{"compound": "HF-mediated Al–As bond scission in the AlAs model cluster Al(OH)2(H2O)-AsH2 in water", "system": "extra explicit waters: 3, etchant: 1 M, path: new group binds to the metal first", "method": "LC-ωPBE-D3(BJ)/SMD//B3LYP-D4", "remark": "this method missed its lab check; the metal has fewer neighbors than in many solids, so may react far more easily than its film; the metal may hold too few waters; ωB97M-V's barriers on metals are below measured ones", "activation free energy at 25 °C (largest rise from the reactants or any earlier minimum) [kJ/mol]": 44.4, "log10 k (Eyring, per bond, k in s⁻¹, 25 °C, 1 M etchant)": 5.0}
{"compound": "InSb-I", "system": "Bi_In", "method": "r2SCAN+rVV10 with HSE06 band edges", "remark": "a further charge may be stable; this method missed its lab check", "lowest stable charge state [e]": 0.00}